{"compound": "Zn3CdTe4", "space_group": "P3m1, #156", "system": "-1.2% biaxial strain in the (0001) plane", "method": "DFT (PBEsol)", "remark": "doubtful", "mean electronic relative permittivity": 8.983, "long-wavelength refractive index (mean over directions)": 2.997}
{"compound": "Al2GaAs3", "space_group": "I-4m2, #119", "system": "+2% biaxial strain in the (001) plane", "method": "DFT (PBE)", "remark": "doubtful", "mean electronic relative permittivity": 11.49}
{"compound": "MgO", "space_group": "P42/mnm, #136", "method": "DFT (PBE)", "mean electronic relative permittivity": 2.939, "expt.": "MgO (phase not stated): electronic permittivity 2.95 (square of refractive index, labelled sodium D line)"}
{"compound": "In2GaAl2P5", "space_group": "R3m", "system": "+3.6% uniaxial strain along [1-100]", "method": "DFT (PBEsol)", "remark": "doubtful", "mean electronic relative permittivity": 10.05, "long-wavelength refractive index (mean over directions)": 3.171}